Calculations on ordered As2Se1.5Te1.5 [Cm, monoclinic] with HSE06+D3 yield an As-site bond length averaged over the 6 nearest neighbours of 2.780 angstrom. With r2SCAN+rVV10, we obtain for As2STeSe [P2/m] an As-site bond length averaged over the 6 nearest neighbours of 2.706 angstrom. Calculations on Ca3AsF3 [P21/m, monoclinic] with r²SCAN yield an As-site bond length averaged over the 6 nearest neighbours of 2.929 angstrom. With r²SCAN, we obtain for Ca2HfZrAs4 [P2/m] an As-site bond length averaged over the 6 nearest neighbours of 2.845 angstrom. Calculations on Sr2LuAsO6 [C2/m, monoclinic] with r²SCAN yield an As-site bond length averaged over the 6 nearest neighbours of 1.841 angstrom.